First-principles data

| Crystal | Space group | Functional | Remark | Formation energy referenced to the Pmm2 phases of Pb₂HfSnO₆ and Pb₂ZrSnO₆ [meV per atom] |
|---|---|---|---|---|
| Pb4HfZrSn2O12 | Amm2 | SevenNet-l3i5 (machine-learned potential) | doubtful: the cell and its end members may not have kept one structure | -0.058 |